DFT results

Co₇RuTa₄ [P2/m, no. 10], (001)-plane biaxial strain: +2.4%, cell clamped out of plane by PBEsol => net magnetic moment 0.3 μB per atom
Fe₂Ba₂O₅ [P4/mmm, no. 123], ↑↑↓↓ by PBEsol+U => net magnetic moment 0.0 μB per atom